Within r²SCAN, a S substitutional on Cl in BaClO3V in #62 (1 out of 8) is found to have a substitution energy of 3.32 eV.

Within r²SCAN, Cu substituting for Nb in NbS in P3m1 (1 in 18) is found to have a substitution energy of 1.43 eV.

A Zr substitutional on Y in Ba2CaTe4Y in #10 (1 out of 4) was studied in GGA-PBEsol, where its substitution energy equals 2.00 eV.

A Pb substitutional on Ge in Ga3Ge2NiSc3 in #157 (1 out of 6) was studied in DFT-LDA (remark: doubtful: it includes the strain energy of another functional's geometry), where its substitution energy equals 1.43 eV.

An In substitutional on Au in L10 AuCu in #123 (1 out of 16) was studied in HSE (remark: doubtful: it relaxed to a cell whose proportions differ from the given one's by over 8%), where its substitution energy equals -0.10 eV.

Within PET-OMat-S (machine-learned potential), an As substitutional on Ge in Ge2Sc5Te2 in #64 (1 out of 8) is found to have a substitution energy of -0.58 eV.

A Pb substitutional on Na in NaO2Tl in #194 (1 out of 8) was studied in SevenNet-0 (machine-learned potential), where its substitution energy equals 1.32 eV.

A vanadium substitutional on Zr in Pt2Se6Zr in #164 (1 out of 4) was studied in PET-OMat-S (machine-learned potential) (remark: doubtful: it includes the strain energy of another functional's geometry), where its substitution energy equals 2.43 eV.